polar Pca2₁ phase of ZrO$_2$ with 6.25 cat.% Ce, zero stress, single Zr$_{30}$Ce$_2$O$_{64}$ SQS, single domain, axis 1 ∥ long axis, axis 3 ∥ P (fluorite reference) by HSE (remark: not checked against measurements) -> stiffness tensor element c$_{44}$ 87 GPa, stiffness tensor element c$_{55}$ 77 GPa, stiffness tensor element c$_{66}$ 115 GPa
nickel-doped Hf$_{0.5}$Zr$_{0.5}$O$_2$ in the polar Pca2_1 phase, Ni on 9.38% of cation sites with compensating V_O on 4.69% of O sites, zero stress, single Zr$_{15}$Hf$_{14}$Ni$_3$O$_{61}$ SQS, single domain, axis 1 ∥ long axis, axis 3 ∥ P (fluorite reference) by r²SCAN (remark: not checked against measurements) -> stiffness tensor element c$_{44}$ 64 GPa, stiffness tensor element c$_{55}$ 66 GPa, stiffness tensor element c$_{66}$ 84 GPa
polar Pca2₁ orthorhombic Hf$_{0.5}$Zr$_{0.5}$O$_2$, (111) thin film under +1% epitaxial strain, equal biaxial, one Hf$_{16}$Zr$_{16}$O$_{64}$ SQS supercell, single-domain, Cartesian 1 along the longest lattice vector of the polar cell, 3 along +P with fluorite as the zero of polarization by r²SCAN (remark: not checked against measurements) -> stiffness tensor element c$_{44}$ 89 GPa, stiffness tensor element c$_{55}$ 80 GPa, stiffness tensor element c$_{66}$ 121 GPa
polar orthorhombic (space group No. 29, Pca2_1) Hf$_{0.5}$Zr$_{0.5}$O$_2$ containing W on 6.25% of cation sites and compensating cation-site vacancies on 3.12% of cation sites, zero stress, single Zr$_{15}$Hf$_{14}$W$_2$O$_{64}$ SQS, single domain, axis 1 ∥ long axis, axis 3 ∥ P (fluorite reference) by HSE (remark: not checked against measurements) -> stiffness tensor element c$_{44}$ 78 GPa, stiffness tensor element c$_{55}$ 73 GPa, stiffness tensor element c$_{66}$ 112 GPa
scandium-doped HfO$_2$ in the polar Pca2_1 phase, Sc on 6.25% of cation sites with compensating V_O on 1.56% of O sites, (001) thin film under -2% epitaxial strain, equal biaxial, one Hf$_{30}$Sc$_2$O$_{63}$ SQS supercell, single-domain, Cartesian 1 along the longest lattice vector of the polar cell, 3 along +P with fluorite as the zero of polarization by GGA-PBEsol (remark: not checked against measurements) -> stiffness tensor element c$_{44}$ 87 GPa, stiffness tensor element c$_{55}$ 95 GPa, stiffness tensor element c$_{66}$ 137 GPa
samarium-doped HfO$_2$ in the polar Pca2_1 phase, Sm on 12.5% of cation sites with compensating V_O on 3.12% of O sites, zero stress, single Hf$_{28}$Sm$_4$O$_{62}$ SQS, single domain, axis 1 ∥ long axis, axis 3 ∥ P (fluorite reference) by HSE (remark: not checked against measurements) -> stiffness tensor element c$_{44}$ 80 GPa, stiffness tensor element c$_{55}$ 58 GPa, stiffness tensor element c$_{66}$ 101 GPa
aluminum-doped HfO$_2$ in the polar Pca2_1 phase, Al on 6.25% of cation sites with compensating V_O on 1.56% of O sites, (001) thin film under -1% epitaxial strain, equal biaxial, one Hf$_{30}$Al$_2$O$_{63}$ SQS supercell, single-domain, Cartesian 1 along the longest lattice vector of the polar cell, 3 along +P with fluorite as the zero of polarization by DFT-LDA (remark: not checked against measurements) -> stiffness tensor element c$_{44}$ 76 GPa, stiffness tensor element c$_{55}$ 80 GPa, stiffness tensor element c$_{66}$ 122 GPa
zinc-doped ZrO$_2$ in the polar Pca2_1 phase, Zn on 9.38% of cation sites with compensating V_O on 4.69% of O sites, zero stress, single Zr$_{29}$Zn$_3$O$_{61}$ SQS, single domain, axis 1 ∥ long axis, axis 3 ∥ P (fluorite reference) by DFT-LDA (remark: not checked against measurements) -> stiffness tensor element c$_{44}$ 60 GPa, stiffness tensor element c$_{55}$ 71 GPa, stiffness tensor element c$_{66}$ 89 GPa
aluminum-doped Hf$_{0.5}$Zr$_{0.5}$O$_2$ in the polar Pca2_1 phase, Al on 6.25% of cation sites with compensating V_O on 1.56% of O sites, (111) thin film under 0% epitaxial strain, equal biaxial, one Hf$_{15}$Zr$_{15}$Al$_2$O$_{63}$ SQS supercell, single-domain, Cartesian 1 along the longest lattice vector of the polar cell, 3 along +P with fluorite as the zero of polarization by r²SCAN (remark: not checked against measurements) -> stiffness tensor element c$_{44}$ 73 GPa, stiffness tensor element c$_{55}$ 56 GPa, stiffness tensor element c$_{66}$ 96 GPa
polar orthorhombic (Pca21) ZrO2 with Gd on 3.12% of the cation sites and F on 1.56% of the anion sites, stress-free, one quasi-random Zr31GdO63F cell, single domain, axis 1 the long one and 3 along the polarization as counted from fluorite by DFT-LDA (remark: not checked against measurements) -> stiffness tensor element c$_{44}$ 85 GPa, stiffness tensor element c$_{55}$ 91 GPa, stiffness tensor element c$_{66}$ 126 GPa
polar orthorhombic (Pca21) Hf0.5Zr0.5O2 with Al on 6.25% of the cation sites and Ta on 6.25% of the cation sites, stress-free, one quasi-random Hf14Zr14Al2Ta2O64 cell, single domain, axis 1 the long one and 3 along the polarization as counted from fluorite by DFT-LDA (remark: not checked against measurements) -> stiffness tensor element c$_{44}$ 86 GPa, stiffness tensor element c$_{55}$ 87 GPa, stiffness tensor element c$_{66}$ 124 GPa
polar orthorhombic (Pca21) Hf0.5Zr0.5O2 with N on 1.56% of the anion sites and F on 1.56% of the anion sites, zero stress, single Hf$_{16}$Zr$_{16}$O$_{62}$NF SQS, single domain, axis 1 ∥ long axis, axis 3 ∥ P (fluorite reference) by r²SCAN (remark: not checked against measurements) -> stiffness tensor element c$_{44}$ 90 GPa, stiffness tensor element c$_{55}$ 88 GPa, stiffness tensor element c$_{66}$ 126 GPa
lutetium-doped ZrO$_2$ in the polar Pca2_1 phase, Lu on 6.25% of cation sites with compensating V_O on 1.56% of O sites, zero stress, single Zr$_{30}$Lu$_2$O$_{63}$ SQS, single domain, axis 1 ∥ long axis, axis 3 ∥ P (fluorite reference) by DFT-LDA (remark: not checked against measurements) -> stiffness tensor element c$_{44}$ 80 GPa, stiffness tensor element c$_{55}$ 82 GPa, stiffness tensor element c$_{66}$ 116 GPa
polar Pca2₁ orthorhombic ZrO$_2$, (101) layer strained biaxially by -3%, no domain walls, long axis as 1 and polarization direction as 3, fluorite taken as the nonpolar reference by r2SCAN+rVV10 (remark: not checked against measurements) -> stiffness tensor element c$_{44}$ 96 GPa, stiffness tensor element c$_{55}$ 100 GPa, stiffness tensor element c$_{66}$ 145 GPa